Calculated properties

## reaction Ir(C2H4)2(Cp)* → Ir(C2H4)(Cp)* + C2H4* on Si-terminated IrSi(011) (axes b < a < c)
RPBE//rev-vdW-DF2 results
remark: the saddle has no imaginary mode on a rigid slab
apparent activation barrier, referenced to the gas-phase reactant: 0.71 eV

## the reaction Ru(C2H5)Cp(CO)2* → Ru(CH3CH)Cp(CO)2* + H* on Ru(0001) precovered with 10.1 O per nm², 1.59 nm² cell
r2SCAN+rVV10//rev-vdW-DF2 results
remark: the same calculation in rev-vdW-DF2 missed its lab check on clean surfaces' barriers; the barrier may be too high, as the path starts above the reactants' lowest state; any barrier to entering the layer is left out
apparent activation barrier, referenced to the gas-phase reactant: -0.51 eV

## loss of one H atom from adsorbed SiH(CH₃)₃ to the Mo(110) surface, leaving Si(CH₃)₃* and H*, at a bromine precoverage of 5.3 atoms per nm², 1.12 nm² cell
RPBE//rev-vdW-DF2 results
remark: the layer rearranges into a higher form than its reference, and a lower one may exist; any barrier to entering the layer is left out
apparent activation barrier, referenced to the gas-phase reactant: 1.19 eV

## the reaction Cu(dmap)2* → Cu(dmap)* + dmap* on Al-terminated θ-CuAl2(001) precovered with 21.9 Cu per nm², 1.83 nm² cell, dmap: 1-dimethylamino-2-propoxide
optB88-vdW//rev-vdW-DF2 results
remark: the same calculation in rev-vdW-DF2 missed its lab check on clean surfaces' barriers; the layer has a lower arrangement that the search missed; the saddle has no imaginary mode on a rigid slab; the layer rearranges into a lower form than its reference; the layer is metastable
apparent activation barrier, referenced to the gas-phase reactant: -4.05 eV

## reaction SiI₃OC(CH₃)(CHC(CH₃)(O))* → SiI₂OC(CH₃)(CHC(CH₃)(O))* + I* on Ni/Si-terminated NiSi(010) (axes b < a < c)
rev-vdW-DF2 results
remark: this method missed its lab check; the barrier may be too low, as DFT didn't follow the whole path; it probably has a faster way to split
apparent activation barrier, referenced to the gas-phase reactant: -2.57 eV

## dissociation of adsorbed AlH(CH₃)₂ into adsorbed Al(CH₃)₂ and H on the I-covered, Al-terminated Al₃Ta(110) surface (5.7 I nm⁻²), 1.4 nm² cell
RPBE//rev-vdW-DF2 results
remark: any barrier to entering the layer is left out
apparent activation barrier, referenced to the gas-phase reactant: 0.06 eV

## the reaction Si3H8* → SiH3SiH2SiH2* + H* on Ru/Si-terminated CsCl-type RuSi(110) precovered with 12.3 F per nm², 0.97 nm² cell
RPBE//rev-vdW-DF2 results
remark: the layer has a lower arrangement that the search missed; the surface itself rearranges; counts from the reactant's rearranged layer; may include a further rebuilding of the surface; the top lies below the separated reactants or products
apparent activation barrier, referenced to the gas-phase reactant: 0.57 eV

## loss of one H atom from adsorbed BH₃ to the Ir(211) surface, leaving BH₂* and H*, at a fluorine precoverage of 14.6 atoms per nm², 1.09 nm² cell
RPBE//rev-vdW-DF2 results
remark: the layer has a lower arrangement that the search missed; the barrier may be far too high, as the path may not begin at the reactant's lowest pose; the saddle has no imaginary mode on a rigid slab; the layer rearranges into a higher form than its reference, and a lower one may exist; any barrier to entering the layer is left out; the saddle is mainly another motion than the bond's breaking
apparent activation barrier, referenced to the gas-phase reactant: -0.38 eV

## the reaction AlI3* → AlI2* + I* on Al/Ni-terminated NiAl(110) precovered with 3.0 (EtCp) per nm², 1.64 nm² cell
rev-vdW-DF2 results
remark: this method missed its lab check on clean surfaces' barriers; the saddle has no imaginary mode on a rigid slab; any barrier to entering the layer is left out
apparent activation barrier, referenced to the gas-phase reactant: -0.47 eV

## elementary step SiH₃N(CH₃)₂* → N(CH₃)₂* + SiH₃* over the Si termination of Mo₃Si(110) in the presence of preadsorbed molybdenum (17.7 atoms/nm²), 1.35 nm² cell
optB88-vdW//rev-vdW-DF2 results
remark: the same calculation in rev-vdW-DF2 missed its lab check on clean surfaces' barriers; further bonds break past the saddle
apparent activation barrier, referenced to the gas-phase reactant: -3.19 eV
transition-state energy relative to that on the clean surface, both referenced to the gas phase: -2.61 eV

## the reaction HCHO* → HCO* + H* on Rh(111) precovered with 1.9 (EtCp) per nm², 1.57 nm² cell
RPBE//rev-vdW-DF2 results
remark: any barrier to entering the layer is left out
apparent activation barrier, referenced to the gas-phase reactant: 0.07 eV

## W(CH₃)₆* → W(CH₂)(CH₃)₅* + H* on W-precovered, Si-terminated tetragonal WSi₂(112) (18.5 W/nm²), 1.24 nm² cell
r2SCAN+rVV10//rev-vdW-DF2 results
remark: the same calculation in rev-vdW-DF2 missed its lab check on clean surfaces' barriers; the layer is metastable; only an estimate, as no saddle converged; further bonds break past the saddle
apparent activation barrier, referenced to the gas-phase reactant: -5.35 eV

## SiHCl₃* → SiCl₃* + H* on NiSi₂(111), Si-terminated, 7.8 CO nm⁻² precoverage, 1.15 nm² cell
r2SCAN+rVV10//rev-vdW-DF2 results
remark: the same calculation in rev-vdW-DF2 missed its lab check on clean surfaces' barriers; the layer has a lower arrangement that the search missed; counts from the reactant's rearranged layer; the top may be too high, as its layer is in a higher form than the reactant's; the layer is metastable; only an estimate, as no saddle converged
apparent activation barrier, referenced to the gas-phase reactant: 1.24 eV

## reaction Ti(N(CH3)2)3(Cp)* → Ti(N(CH3)2)2(Cp)* + N(CH3)2* on Si-terminated C54-TiSi2(111) precovered with 3.3 N(CH3)2 per nm², 1.82 nm² cell
RPBE//rev-vdW-DF2 results
apparent activation barrier, referenced to the gas-phase reactant: 2.95 eV

## dissociation of adsorbed SiHCl₃ into adsorbed SiHCl₂ and Cl on the Ta-covered, Si-terminated TaSi₂(101̄2) surface (17.7 Ta nm⁻²), 1.53 nm² cell
optB88-vdW//rev-vdW-DF2 results
remark: the same calculation in rev-vdW-DF2 missed its lab check on clean surfaces' barriers; the layer has a lower arrangement that the search missed; the saddle is mainly another motion than the bond's breaking; further bonds break past the saddle
apparent activation barrier, referenced to the gas-phase reactant: -0.95 eV

## dissociation of adsorbed MoI₄ into MoI₃* and I* on Si-terminated MoSi₂(112) (tetragonal phase) bearing 6.5 CH₃ per nm², 1.24 nm² cell
rev-vdW-DF2 results
remark: this method missed its lab check on clean surfaces' barriers; the layer has a lower arrangement that the search missed; the barrier may be far too high, as the path may not begin at the reactant's lowest pose; the surface itself rearranges; the layer rearranges into a higher form than its reference, and a lower one may exist; close to its periodic image, so may depend on the cell's size; may include a further rebuilding of the surface; getting through the layer probably has a higher barrier
apparent activation barrier, referenced to the gas-phase reactant: 0.35 eV